{"compound": "VInMnF6", "space_group": "C2", "method": "r2SCAN+U", "log moment slope with log volume": 0.00, "hydrostatic bulk modulus [GPa]": 29.1}
{"compound": "Zn3Sc2Ge", "space_group": "Fmmm", "method": "r2SCAN", "log moment slope with log volume": 0.45, "hydrostatic bulk modulus [GPa]": 89.2}